Calculated properties

Compound; Symmetry; Case; Method; Remark; Cleavage energy Ecl [J/m^2]
Li2HOCl; P4mm, No. 99; two-dimensional structure, 3 layers; LDA; -; 1.8
ScTe3; Cmcm, No. 63; two-dimensional structure, 2 layers; rVV10; doubtful; 0.4
La2GeI2; P-3m1, No. 164; two-dimensional structure, 3 layers; MACE-MPA-0+D3(BJ) (machine-learned potential); -; 0.3
ScBiTe3; R3m, No. 160; two-dimensional structure, 2 layers; r2SCAN+D3(BJ); -; 0.5